Relaxed structures from a DFT study of CH2CH2OH adsorbed on Ir(111) precovered with 1.9 (EtCp) per nm²

They can include metastable forms and reference structures, such as a clean host or a free molecule. Learned potentials proposed many of the starting structures, and made any amorphous part.

A slab (C23H32Ir150O), relaxed in rev-vdW-DF2 with the first 100 atoms held:
206
Lattice="13.643 0 0 -6.8215 11.8152 0 0 0 30" pbc="T T F"
Ir 1.364 0.788 6
Ir 4.093 0.788 6
Ir 6.821 0.788 6
Ir 9.55 0.788 6
Ir 12.279 0.788 6
Ir 0 3.151 6
Ir 2.729 3.151 6
Ir 5.457 3.151 6
Ir 8.186 3.151 6
Ir 10.914 3.151 6
Ir -1.364 5.514 6
Ir 1.364 5.514 6
Ir 4.093 5.514 6
Ir 6.822 5.514 6
Ir 9.55 5.514 6
Ir -2.729 7.877 6
Ir 0 7.877 6
Ir 2.729 7.877 6
Ir 5.457 7.877 6
Ir 8.186 7.877 6
Ir -4.093 10.24 6
Ir -1.364 10.24 6
Ir 1.364 10.24 6
Ir 4.093 10.24 6
Ir 6.822 10.24 6
Ir 0 0 8.228
Ir 2.729 0 8.228
Ir 5.457 0 8.228
Ir 8.186 0 8.228
Ir 10.914 0 8.228
Ir -1.364 2.363 8.228
Ir 1.364 2.363 8.228
Ir 4.093 2.363 8.228
Ir 6.822 2.363 8.228
Ir 9.55 2.363 8.228
Ir -2.729 4.726 8.228
Ir 0 4.726 8.228
Ir 2.729 4.726 8.228
Ir 5.457 4.726 8.228
Ir 8.186 4.726 8.228
Ir -4.093 7.089 8.228
Ir -1.364 7.089 8.228
Ir 1.364 7.089 8.228
Ir 4.093 7.089 8.228
Ir 6.821 7.089 8.228
Ir -5.457 9.452 8.228
Ir -2.729 9.452 8.228
Ir 0 9.452 8.228
Ir 2.729 9.452 8.228
Ir 5.457 9.452 8.228
Ir 0 1.575 10.456
Ir 2.729 1.575 10.456
Ir 5.457 1.575 10.456
Ir 8.186 1.575 10.456
Ir 10.914 1.575 10.456
Ir -1.364 3.938 10.456
Ir 1.364 3.938 10.456
Ir 4.093 3.938 10.456
Ir 6.822 3.938 10.456
Ir 9.55 3.938 10.456
Ir -2.729 6.301 10.456
Ir 0 6.301 10.456
Ir 2.729 6.301 10.456
Ir 5.457 6.301 10.456
Ir 8.186 6.301 10.456
Ir -4.093 8.665 10.456
Ir -1.364 8.665 10.456
Ir 1.364 8.665 10.456
Ir 4.093 8.665 10.456
Ir 6.821 8.665 10.456
Ir -5.457 11.027 10.456
Ir -2.729 11.027 10.456
Ir 0 11.027 10.456
Ir 2.729 11.027 10.456
Ir 5.457 11.027 10.456
Ir 1.364 0.788 12.684
Ir 4.093 0.788 12.684
Ir 6.821 0.788 12.684
Ir 9.55 0.788 12.684
Ir 12.279 0.788 12.684
Ir 0 3.151 12.684
Ir 2.729 3.151 12.684
Ir 5.457 3.151 12.684
Ir 8.186 3.151 12.684
Ir 10.914 3.151 12.684
Ir -1.364 5.514 12.684
Ir 1.364 5.514 12.684
Ir 4.093 5.514 12.684
Ir 6.822 5.514 12.684
Ir 9.55 5.514 12.684
Ir -2.729 7.877 12.684
Ir 0 7.877 12.684
Ir 2.729 7.877 12.684
Ir 5.457 7.877 12.684
Ir 8.186 7.877 12.684
Ir -4.093 10.24 12.684
Ir -1.364 10.24 12.684
Ir 1.364 10.24 12.684
Ir 4.093 10.24 12.684
Ir 6.822 10.24 12.684
Ir -1.361 2.371 14.893
Ir 1.369 2.376 14.906
Ir 4.09 2.377 14.902
Ir 6.822 2.362 14.879
Ir 9.552 2.378 14.901
Ir 0 4.717 14.934
Ir 2.726 4.723 14.912
Ir 5.438 4.715 14.92
Ir 8.193 4.728 14.905
Ir 10.907 4.727 14.916
Ir -4.093 7.098 14.888
Ir -1.358 7.098 14.898
Ir 1.373 7.096 14.928
Ir 4.087 7.083 14.898
Ir 6.816 7.103 14.914
Ir -2.728 9.45 14.913
Ir 2.71 9.438 14.905
Ir 5.473 9.438 14.912
Ir 0.001 9.453 14.912
Ir 8.183 9.454 14.907
Ir -6.8 11.802 14.9
Ir -4.105 11.814 14.919
Ir -1.352 11.807 14.915
Ir 1.346 11.802 14.902
Ir 4.09 11.809 14.889
Ir 2.733 1.565 17.05
Ir -0.031 6.296 17.036
Ir 8.188 6.281 17.047
Ir 2.76 11.046 17.039
Ir -2.725 11.07 17.038
Ir 5.424 11.05 17.045
Ir -0.025 1.57 17.057
Ir 5.481 1.594 17.067
Ir 8.186 1.594 17.059
Ir 10.91 1.554 17.065
Ir -1.376 3.931 17.1
Ir 6.837 3.922 17.066
Ir -2.74 6.314 17.059
Ir 2.755 6.307 17.149
Ir 5.471 6.307 17.058
Ir -4.091 8.647 17.133
Ir -1.379 8.652 17.137
Ir 4.088 8.656 17.058
Ir 1.345 3.925 17.25
Ir 9.535 3.938 17.226
Ir 4.136 3.935 17.335
Ir 1.38 8.669 17.281
Ir 6.79 8.652 17.299
Ir -5.456 11.053 17.278
Ir -0.007 11.076 17.3
C 1.508 4.818 19.245
C 2.717 5.702 19.196
C -4.566 8.937 19.183
C -0.896 8.953 19.185
H 11.906 2.783 19.348
C 1.92 3.441 19.295
C 3.406 3.413 19.338
C 9.625 3.972 19.345
C 0.488 8.391 19.267
C 7.696 8.37 19.279
C 1.444 9.464 19.319
C -4.758 10.42 19.266
C -0.707 10.434 19.277
C -6.164 10.72 19.316
O -1.537 3.748 19.389
C 3.893 4.771 19.359
C 6.717 9.428 19.355
C 0.696 10.763 19.358
H 6.546 3.729 19.629
H 0.545 5.155 19.63
H 5.573 6.079 19.614
H 1.317 2.639 19.725
H 9.369 2.966 19.721
H 8.842 4.663 19.698
H -2.522 5.5 19.714
H 0.668 7.4 19.683
H 7.528 7.372 19.691
H -3.986 11.077 19.67
H -1.483 11.084 19.691
H 9.078 0.352 19.813
H 3.944 2.571 19.777
H -3.799 8.487 19.827
H -1.655 8.498 19.835
H 2.436 9.378 19.767
H -6.582 11.624 19.764
C 10.938 4.435 19.935
H 2.719 6.583 19.854
H 4.9 8.413 19.882
H 4.777 10.177 19.867
H 7.441 1.005 19.954
C 8.056 0.112 20.157
C 5.08 5.248 20.163
C 5.436 9.338 20.153
C 6.108 4.191 20.535
H 10.968 4.282 21.031
H 5.661 3.386 21.14
H 6.928 4.634 21.119
H 4.668 5.704 21.086
C 5.711 9.369 21.663
C 1.243 11.619 21.661
H 1.876 10.747 21.888
H 6.329 8.511 21.97
H 6.243 10.287 21.955
H 0.228 11.401 22.027
H 8.455 0.661 22.23
H 4.769 9.331 22.232

A slab (C23H32Ir150O), relaxed in rev-vdW-DF2 with the first 100 atoms held:
206
Lattice="13.643 0 0 -6.8215 11.8152 0 0 0 30" pbc="T T F"
Ir 1.364 0.788 6
Ir 4.093 0.788 6
Ir 6.821 0.788 6
Ir 9.55 0.788 6
Ir 12.279 0.788 6
Ir 0 3.151 6
Ir 2.729 3.151 6
Ir 5.457 3.151 6
Ir 8.186 3.151 6
Ir 10.914 3.151 6
Ir -1.364 5.514 6
Ir 1.364 5.514 6
Ir 4.093 5.514 6
Ir 6.822 5.514 6
Ir 9.55 5.514 6
Ir -2.729 7.877 6
Ir 0 7.877 6
Ir 2.729 7.877 6
Ir 5.457 7.877 6
Ir 8.186 7.877 6
Ir -4.093 10.24 6
Ir -1.364 10.24 6
Ir 1.364 10.24 6
Ir 4.093 10.24 6
Ir 6.822 10.24 6
Ir 0 0 8.228
Ir 2.729 0 8.228
Ir 5.457 0 8.228
Ir 8.186 0 8.228
Ir 10.914 0 8.228
Ir -1.364 2.363 8.228
Ir 1.364 2.363 8.228
Ir 4.093 2.363 8.228
Ir 6.822 2.363 8.228
Ir 9.55 2.363 8.228
Ir -2.729 4.726 8.228
Ir 0 4.726 8.228
Ir 2.729 4.726 8.228
Ir 5.457 4.726 8.228
Ir 8.186 4.726 8.228
Ir -4.093 7.089 8.228
Ir -1.364 7.089 8.228
Ir 1.364 7.089 8.228
Ir 4.093 7.089 8.228
Ir 6.821 7.089 8.228
Ir -5.457 9.452 8.228
Ir -2.729 9.452 8.228
Ir 0 9.452 8.228
Ir 2.729 9.452 8.228
Ir 5.457 9.452 8.228
Ir 0 1.575 10.456
Ir 2.729 1.575 10.456
Ir 5.457 1.575 10.456
Ir 8.186 1.575 10.456
Ir 10.914 1.575 10.456
Ir -1.364 3.938 10.456
Ir 1.364 3.938 10.456
Ir 4.093 3.938 10.456
Ir 6.822 3.938 10.456
Ir 9.55 3.938 10.456
Ir -2.729 6.301 10.456
Ir 0 6.301 10.456
Ir 2.729 6.301 10.456
Ir 5.457 6.301 10.456
Ir 8.186 6.301 10.456
Ir -4.093 8.665 10.456
Ir -1.364 8.665 10.456
Ir 1.364 8.665 10.456
Ir 4.093 8.665 10.456
Ir 6.821 8.665 10.456
Ir -5.457 11.027 10.456
Ir -2.729 11.027 10.456
Ir 0 11.027 10.456
Ir 2.729 11.027 10.456
Ir 5.457 11.027 10.456
Ir 1.364 0.788 12.684
Ir 4.093 0.788 12.684
Ir 6.821 0.788 12.684
Ir 9.55 0.788 12.684
Ir 12.279 0.788 12.684
Ir 0 3.151 12.684
Ir 2.729 3.151 12.684
Ir 5.457 3.151 12.684
Ir 8.186 3.151 12.684
Ir 10.914 3.151 12.684
Ir -1.364 5.514 12.684
Ir 1.364 5.514 12.684
Ir 4.093 5.514 12.684
Ir 6.822 5.514 12.684
Ir 9.55 5.514 12.684
Ir -2.729 7.877 12.684
Ir 0 7.877 12.684
Ir 2.729 7.877 12.684
Ir 5.457 7.877 12.684
Ir 8.186 7.877 12.684
Ir -4.093 10.24 12.684
Ir -1.364 10.24 12.684
Ir 1.364 10.24 12.684
Ir 4.093 10.24 12.684
Ir 6.822 10.24 12.684
Ir -1.36 2.372 14.893
Ir 1.378 2.367 14.912
Ir 4.08 2.365 14.907
Ir 6.822 2.361 14.878
Ir 9.553 2.378 14.901
Ir 0.007 4.712 14.95
Ir 2.73 4.709 14.917
Ir 5.436 4.713 14.926
Ir 8.192 4.731 14.904
Ir 10.91 4.727 14.917
Ir -4.09 7.109 14.898
Ir -1.364 7.098 14.896
Ir 1.364 7.098 14.901
Ir 4.096 7.09 14.879
Ir 6.826 7.1 14.896
Ir -5.454 9.448 14.912
Ir -2.732 9.445 14.924
Ir 2.709 9.444 14.905
Ir 5.476 9.438 14.914
Ir 0.003 9.454 14.91
Ir -6.808 11.808 14.894
Ir -4.094 11.806 14.914
Ir -1.353 11.809 14.918
Ir 1.346 11.802 14.907
Ir 4.087 11.812 14.883
Ir -0.005 6.294 17.046
Ir 8.181 6.284 17.039
Ir -2.713 11.063 17.039
Ir 2.758 11.051 17.039
Ir 5.424 11.056 17.045
Ir -0.035 1.554 17.055
Ir 2.733 1.568 17.114
Ir 5.496 1.586 17.058
Ir 8.189 1.599 17.062
Ir 10.907 1.561 17.069
Ir -1.371 3.946 17.108
Ir 6.838 3.938 17.065
Ir -2.728 6.312 17.054
Ir 2.749 6.337 17.05
Ir 5.452 6.314 17.059
Ir 4.091 8.65 17.061
Ir -1.362 8.653 17.136
Ir -5.482 11.046 17.145
Ir 9.531 3.943 17.221
Ir 1.353 3.96 17.278
Ir 4.142 3.964 17.321
Ir -4.085 8.663 17.26
Ir 1.393 8.659 17.283
Ir 6.777 8.666 17.3
Ir 0.011 11.075 17.338
C 2.718 2.093 19.169
C -0.876 8.916 19.187
C -5.5 10.447 19.19
H 11.79 2.786 19.317
C 1.546 3.013 19.255
C 3.908 2.984 19.282
C 9.589 4.008 19.343
C 2.007 4.373 19.32
C -4.679 8.194 19.302
C 7.478 8.153 19.318
C 0.501 8.337 19.264
C 1.469 9.399 19.32
C 6.973 9.504 19.319
C -4.286 9.578 19.253
C -0.669 10.396 19.303
O -1.59 3.735 19.405
C 3.506 4.363 19.392
C 0.737 10.706 19.4
H 6.999 1.714 19.67
H 4.855 2.609 19.673
H 0.584 2.691 19.655
H 9.336 3.003 19.721
H 8.798 4.693 19.693
H -2.527 5.52 19.693
H 4.21 6.37 19.736
H 0.674 7.335 19.661
H -4.081 7.398 19.749
H -3.344 9.953 19.653
H 5.347 10.867 19.682
H -1.438 11.045 19.726
H 9.101 0.325 19.825
H 2.707 1.19 19.795
H 6.273 4.856 19.781
H 1.433 5.175 19.789
H 6.937 7.313 19.758
H -1.639 8.459 19.832
H 2.46 9.297 19.769
H -5.514 11.333 19.84
C 10.904 4.463 19.933
H 4.945 9.162 19.91
C 5.738 9.911 20.083
C 4.213 5.392 20.252
C 1.334 11.789 20.275
C 7.251 1.16 20.59
C 5.633 5.016 20.667
H 10.926 4.332 21.032
H 6.313 0.839 21.071
H 3.593 5.523 21.161
H 1.614 11.288 21.224
H 7.756 1.858 21.276
H 5.649 4.095 21.269
H 6.081 5.816 21.277
C 6.023 10.049 21.585
H 6.79 10.813 21.781
H 6.381 9.097 22.008
H 5.111 10.341 22.126

A slab (C23H32Ir150O), relaxed in rev-vdW-DF2 with the first 100 atoms held:
206
Lattice="13.643 0 0 -6.8215 11.8152 0 0 0 30" pbc="T T F"
Ir 1.364 0.788 6
Ir 4.093 0.788 6
Ir 6.821 0.788 6
Ir 9.55 0.788 6
Ir 12.279 0.788 6
Ir 0 3.151 6
Ir 2.729 3.151 6
Ir 5.457 3.151 6
Ir 8.186 3.151 6
Ir 10.914 3.151 6
Ir -1.364 5.514 6
Ir 1.364 5.514 6
Ir 4.093 5.514 6
Ir 6.822 5.514 6
Ir 9.55 5.514 6
Ir -2.729 7.877 6
Ir 0 7.877 6
Ir 2.729 7.877 6
Ir 5.457 7.877 6
Ir 8.186 7.877 6
Ir -4.093 10.24 6
Ir -1.364 10.24 6
Ir 1.364 10.24 6
Ir 4.093 10.24 6
Ir 6.822 10.24 6
Ir 0 0 8.228
Ir 2.729 0 8.228
Ir 5.457 0 8.228
Ir 8.186 0 8.228
Ir 10.914 0 8.228
Ir -1.364 2.363 8.228
Ir 1.364 2.363 8.228
Ir 4.093 2.363 8.228
Ir 6.822 2.363 8.228
Ir 9.55 2.363 8.228
Ir -2.729 4.726 8.228
Ir 0 4.726 8.228
Ir 2.729 4.726 8.228
Ir 5.457 4.726 8.228
Ir 8.186 4.726 8.228
Ir -4.093 7.089 8.228
Ir -1.364 7.089 8.228
Ir 1.364 7.089 8.228
Ir 4.093 7.089 8.228
Ir 6.821 7.089 8.228
Ir -5.457 9.452 8.228
Ir -2.729 9.452 8.228
Ir 0 9.452 8.228
Ir 2.729 9.452 8.228
Ir 5.457 9.452 8.228
Ir 0 1.575 10.456
Ir 2.729 1.575 10.456
Ir 5.457 1.575 10.456
Ir 8.186 1.575 10.456
Ir 10.914 1.575 10.456
Ir -1.364 3.938 10.456
Ir 1.364 3.938 10.456
Ir 4.093 3.938 10.456
Ir 6.822 3.938 10.456
Ir 9.55 3.938 10.456
Ir -2.729 6.301 10.456
Ir 0 6.301 10.456
Ir 2.729 6.301 10.456
Ir 5.457 6.301 10.456
Ir 8.186 6.301 10.456
Ir -4.093 8.665 10.456
Ir -1.364 8.665 10.456
Ir 1.364 8.665 10.456
Ir 4.093 8.665 10.456
Ir 6.821 8.665 10.456
Ir -5.457 11.027 10.456
Ir -2.729 11.027 10.456
Ir 0 11.027 10.456
Ir 2.729 11.027 10.456
Ir 5.457 11.027 10.456
Ir 1.364 0.788 12.684
Ir 4.093 0.788 12.684
Ir 6.821 0.788 12.684
Ir 9.55 0.788 12.684
Ir 12.279 0.788 12.684
Ir 0 3.151 12.684
Ir 2.729 3.151 12.684
Ir 5.457 3.151 12.684
Ir 8.186 3.151 12.684
Ir 10.914 3.151 12.684
Ir -1.364 5.514 12.684
Ir 1.364 5.514 12.684
Ir 4.093 5.514 12.684
Ir 6.822 5.514 12.684
Ir 9.55 5.514 12.684
Ir -2.729 7.877 12.684
Ir 0 7.877 12.684
Ir 2.729 7.877 12.684
Ir 5.457 7.877 12.684
Ir 8.186 7.877 12.684
Ir -4.093 10.24 12.684
Ir -1.364 10.24 12.684
Ir 1.364 10.24 12.684
Ir 4.093 10.24 12.684
Ir 6.822 10.24 12.684
Ir -1.36 2.372 14.895
Ir 1.368 2.38 14.905
Ir 4.089 2.379 14.906
Ir 6.822 2.36 14.877
Ir 9.553 2.376 14.901
Ir 0.003 4.715 14.939
Ir 2.727 4.723 14.91
Ir 5.444 4.717 14.915
Ir 8.195 4.729 14.907
Ir 10.908 4.727 14.917
Ir -4.091 7.106 14.897
Ir -1.359 7.098 14.899
Ir 1.373 7.095 14.925
Ir 4.089 7.083 14.895
Ir 6.82 7.099 14.906
Ir -2.73 9.438 14.923
Ir 2.711 9.437 14.905
Ir 5.472 9.433 14.919
Ir 8.186 9.446 14.912
Ir 0.003 9.452 14.912
Ir -6.81 11.806 14.893
Ir -4.095 11.809 14.903
Ir -1.352 11.807 14.912
Ir 1.348 11.8 14.903
Ir 4.089 11.809 14.886
Ir 2.723 1.55 17.046
Ir -0.028 6.292 17.039
Ir 8.185 6.277 17.041
Ir 2.759 11.048 17.039
Ir -2.727 11.07 17.036
Ir 5.428 11.053 17.047
Ir -0.02 1.561 17.066
Ir 5.483 1.587 17.059
Ir 8.184 1.596 17.059
Ir 10.911 1.554 17.064
Ir -1.375 3.933 17.105
Ir 6.836 3.926 17.066
Ir -2.73 6.309 17.057
Ir 2.75 6.309 17.135
Ir 5.47 6.306 17.055
Ir -1.367 8.652 17.137
Ir 4.09 8.655 17.063
Ir 9.534 3.934 17.222
Ir -5.474 11.054 17.157
Ir 1.355 3.918 17.27
Ir 4.132 3.918 17.304
Ir -4.088 8.664 17.263
Ir 1.385 8.668 17.28
Ir 6.779 8.665 17.302
Ir 0.001 11.075 17.305
C 2.734 5.739 19.187
C -0.884 8.958 19.188
C -5.496 10.444 19.199
C 2.004 3.458 19.312
C 9.612 3.94 19.344
C 1.55 4.821 19.261
C 3.919 4.833 19.285
C -4.691 8.186 19.305
C 7.465 8.153 19.322
C 0.495 8.385 19.267
C 1.46 9.45 19.317
C 6.97 9.508 19.323
C -4.289 9.566 19.26
C -0.682 10.44 19.281
H 11.921 2.785 19.366
C 3.502 3.455 19.36
O -1.547 3.756 19.395
C 0.725 10.755 19.359
H 9.387 2.921 19.703
H 8.804 4.598 19.71
H 0.584 5.133 19.661
H 4.871 5.185 19.693
H -2.555 5.491 19.719
H -4.097 7.385 19.747
H 0.665 7.391 19.678
H -3.346 9.935 19.662
H 5.342 10.875 19.662
H -1.444 11.1 19.703
H 9.133 0.306 19.831
H 3.911 1.4 19.82
H 1.425 2.643 19.752
H 2.737 6.626 19.835
H 6.919 7.316 19.764
H -1.643 8.504 19.84
H 2.453 9.356 19.762
H -5.499 11.333 19.846
H 7.512 1.003 19.936
H 5.315 2.469 19.933
C 10.915 4.423 19.939
H 4.939 9.174 19.909
C 5.731 9.924 20.077
C 8.099 0.096 20.158
C 4.236 2.401 20.154
H 10.947 4.271 21.035
C 6.006 10.085 21.578
C 3.993 2.562 21.662
C 1.248 11.615 21.664
H 6.766 10.858 21.768
H 2.924 2.474 21.908
H 1.848 10.726 21.911
H 4.339 3.546 22.015
H 6.369 9.142 22.017
H 0.219 11.433 22.012
H 5.089 10.379 22.11
H 8.476 0.649 22.233
H 4.534 1.788 22.227

A slab (C23H32Ir150O), relaxed in rev-vdW-DF2 with the first 100 atoms held:
206
Lattice="13.643 0 0 -6.8215 11.8152 0 0 0 30" pbc="T T F"
Ir 1.364 0.788 6
Ir 4.093 0.788 6
Ir 6.821 0.788 6
Ir 9.55 0.788 6
Ir 12.279 0.788 6
Ir 0 3.151 6
Ir 2.729 3.151 6
Ir 5.457 3.151 6
Ir 8.186 3.151 6
Ir 10.914 3.151 6
Ir -1.364 5.514 6
Ir 1.364 5.514 6
Ir 4.093 5.514 6
Ir 6.822 5.514 6
Ir 9.55 5.514 6
Ir -2.729 7.877 6
Ir 0 7.877 6
Ir 2.729 7.877 6
Ir 5.457 7.877 6
Ir 8.186 7.877 6
Ir -4.093 10.24 6
Ir -1.364 10.24 6
Ir 1.364 10.24 6
Ir 4.093 10.24 6
Ir 6.822 10.24 6
Ir 0 0 8.228
Ir 2.729 0 8.228
Ir 5.457 0 8.228
Ir 8.186 0 8.228
Ir 10.914 0 8.228
Ir -1.364 2.363 8.228
Ir 1.364 2.363 8.228
Ir 4.093 2.363 8.228
Ir 6.822 2.363 8.228
Ir 9.55 2.363 8.228
Ir -2.729 4.726 8.228
Ir 0 4.726 8.228
Ir 2.729 4.726 8.228
Ir 5.457 4.726 8.228
Ir 8.186 4.726 8.228
Ir -4.093 7.089 8.228
Ir -1.364 7.089 8.228
Ir 1.364 7.089 8.228
Ir 4.093 7.089 8.228
Ir 6.821 7.089 8.228
Ir -5.457 9.452 8.228
Ir -2.729 9.452 8.228
Ir 0 9.452 8.228
Ir 2.729 9.452 8.228
Ir 5.457 9.452 8.228
Ir 0 1.575 10.456
Ir 2.729 1.575 10.456
Ir 5.457 1.575 10.456
Ir 8.186 1.575 10.456
Ir 10.914 1.575 10.456
Ir -1.364 3.938 10.456
Ir 1.364 3.938 10.456
Ir 4.093 3.938 10.456
Ir 6.822 3.938 10.456
Ir 9.55 3.938 10.456
Ir -2.729 6.301 10.456
Ir 0 6.301 10.456
Ir 2.729 6.301 10.456
Ir 5.457 6.301 10.456
Ir 8.186 6.301 10.456
Ir -4.093 8.665 10.456
Ir -1.364 8.665 10.456
Ir 1.364 8.665 10.456
Ir 4.093 8.665 10.456
Ir 6.821 8.665 10.456
Ir -5.457 11.027 10.456
Ir -2.729 11.027 10.456
Ir 0 11.027 10.456
Ir 2.729 11.027 10.456
Ir 5.457 11.027 10.456
Ir 1.364 0.788 12.684
Ir 4.093 0.788 12.684
Ir 6.821 0.788 12.684
Ir 9.55 0.788 12.684
Ir 12.279 0.788 12.684
Ir 0 3.151 12.684
Ir 2.729 3.151 12.684
Ir 5.457 3.151 12.684
Ir 8.186 3.151 12.684
Ir 10.914 3.151 12.684
Ir -1.364 5.514 12.684
Ir 1.364 5.514 12.684
Ir 4.093 5.514 12.684
Ir 6.822 5.514 12.684
Ir 9.55 5.514 12.684
Ir -2.729 7.877 12.684
Ir 0 7.877 12.684
Ir 2.729 7.877 12.684
Ir 5.457 7.877 12.684
Ir 8.186 7.877 12.684
Ir -4.093 10.24 12.684
Ir -1.364 10.24 12.684
Ir 1.364 10.24 12.684
Ir 4.093 10.24 12.684
Ir 6.822 10.24 12.684
Ir -1.363 2.371 14.899
Ir 1.365 2.376 14.904
Ir 4.089 2.373 14.901
Ir 6.821 2.361 14.879
Ir 9.552 2.38 14.901
Ir 0 4.717 14.937
Ir 2.724 4.722 14.909
Ir 5.439 4.712 14.917
Ir 8.193 4.728 14.902
Ir 10.907 4.729 14.918
Ir -4.09 7.1 14.892
Ir -1.366 7.11 14.919
Ir 1.364 7.086 14.913
Ir 4.087 7.081 14.893
Ir 6.816 7.102 14.912
Ir -2.719 9.44 14.925
Ir 2.719 9.446 14.894
Ir 5.473 9.44 14.905
Ir -0.005 9.453 14.909
Ir 8.184 9.453 14.91
Ir -6.8 11.801 14.903
Ir -4.105 11.812 14.924
Ir -1.35 11.798 14.913
Ir 1.349 11.81 14.904
Ir 4.091 11.809 14.888
Ir -0.032 6.297 17.039
Ir 5.465 6.305 17.049
Ir 8.182 6.276 17.047
Ir -2.729 11.062 17.038
Ir 2.761 11.05 17.045
Ir 5.421 11.05 17.044
Ir -0.022 1.57 17.06
Ir 2.732 1.559 17.051
Ir 5.48 1.593 17.057
Ir 8.187 1.592 17.068
Ir 10.911 1.558 17.066
Ir -1.38 3.928 17.105
Ir 6.834 3.92 17.062
Ir -2.749 6.309 17.069
Ir 2.749 6.313 17.146
Ir -4.104 8.637 17.135
Ir 1.394 8.663 17.121
Ir 4.081 8.66 17.051
Ir 9.527 3.94 17.228
Ir 1.341 3.931 17.254
Ir 4.129 3.931 17.312
Ir 6.777 8.648 17.287
Ir -1.372 8.66 17.311
Ir -5.462 11.047 17.289
Ir 0.014 11.072 17.286
C 2.735 5.708 19.193
C -4.631 8.892 19.184
C 0.966 8.936 19.174
C 3.412 3.416 19.324
C 1.926 3.452 19.299
C 9.593 3.944 19.349
C 1.523 4.833 19.252
C 3.909 4.77 19.327
C 7.625 8.349 19.269
C -0.425 8.395 19.281
C 6.663 9.422 19.347
C -1.356 9.491 19.334
C -4.797 10.379 19.276
C 0.807 10.418 19.253
C 7.445 10.701 19.319
H 11.897 2.797 19.371
O -1.565 3.766 19.405
C -0.586 10.776 19.357
H 0.566 5.183 19.642
H 1.611 11.057 19.628
H 1.323 2.654 19.735
H 9.371 2.923 19.703
H 8.784 4.601 19.712
H -2.586 5.503 19.719
H 5.532 6.131 19.664
H -0.625 7.412 19.711
H 7.44 7.354 19.682
H -4.021 11.023 19.693
H 4.735 0.42 19.833
H 3.957 2.583 19.774
H 2.741 6.592 19.846
H -3.894 8.405 19.835
H 1.743 8.483 19.803
H -2.321 9.43 19.83
H -6.603 11.609 19.771
H 5.937 4.434 19.932
C 10.894 4.434 19.943
H 4.84 8.413 19.865
H 4.716 10.173 19.853
H 6.394 1.003 19.975
C 5.143 5.184 20.088
C 5.378 9.338 20.137
C 5.746 0.134 20.174
H 10.923 4.286 21.04
C 4.856 5.359 21.586
C 5.653 9.365 21.648
C -1.094 11.628 21.675
H 4.101 6.139 21.765
H 6.176 10.288 21.942
H -1.761 10.78 21.897
H 4.482 4.421 22.026
H 6.28 8.512 21.951
H -0.087 11.365 22.034
H 5.771 5.646 22.125
H 4.712 9.315 22.216
H 5.375 0.679 22.254
